Compound; Functional; Si-S bond distance to the departing ligand in the reactant complex [Å]; Total bond order to the leaving ligand (Wiberg-Mayer analysis); Relaxed bond force constant k_relaxed for the bond that dissociates [N/m]; Σq_Bader over the atoms of the leaving ligand, reactant state [e]; Electronic bond dissociation energy without fragment relaxation [kJ/mol]
gas-phase reaction SiH3(SMe) → SiH3 + SMe; PBE0-D3(BJ); 2.125; 1.00; 251; -0.68; 357